Formula & Space group & Case & Method & Result \\
\hline
cubic NaMoTl2F6 & #225 & biaxially strained by +2% in the (111) plane, cell otherwise fixed & HSE & average nearest-neighbor distance 2.298 Å; shortest Na–X distance (X in the first shell) 2.354 Å; distance from sodium to the furthest atom in its first coordination sphere 2.354 Å \\
Pd5Hg & Cmmm & on the lattice of Pd5Zn & r²SCAN & average nearest-neighbor distance 2.707 Å; mean distance d_avg of the 12 nearest atoms from the Hg site 2.758 Å \\
tetragonal Sr2Cr3As2O2 & #119 & biaxially strained by -3% in the (001) plane, cell otherwise fixed & r²SCAN & average nearest-neighbor distance 2.338 Å; shortest O–X distance (X in the first shell) 1.965 Å; distance from oxygen to the furthest atom in its first coordination sphere 1.965 Å \\
tetragonal MgZnSe2 & #115 & strained +2.25% in shear between [100] and [001] & r²SCAN & average nearest-neighbor distance 2.487 Å; shortest Se–X distance (X in the first shell) 2.464 Å; distance from selenium to the furthest atom in its first coordination sphere 2.562 Å \\
rhombohedral Be3Zn2Se5 & #160 & lattice parameters set to Be3Zn2S5 values & r²SCAN & average nearest-neighbor distance 2.171 Å; mean distance d_avg of the 4 nearest atoms from the Se site 2.208 Å \\
tetragonal Au2ZnGeTe4 & #82 & lattice parameters set to Ag2ZnGeTe4 values & r²SCAN & average nearest-neighbor distance 2.689 Å; mean distance d_avg of the 4 nearest atoms from the Au site 2.748 Å \\
alpha-tungsten monocarbide & - & +2.4% strain along [0001], no Poisson relaxation & r²SCAN & average nearest-neighbor distance 2.221 Å; shortest W–X distance (X in the first shell) 2.221 Å; distance from tungsten to the furthest atom in its first coordination sphere 2.221 Å \\
tetragonal NaLiRaSnSe4 & #82 & +3.6% strain along [001], no Poisson relaxation & r²SCAN & average nearest-neighbor distance 2.720 Å; shortest Sn–X distance (X in the first shell) 2.543 Å; distance from tin to the furthest atom in its first coordination sphere 2.543 Å \\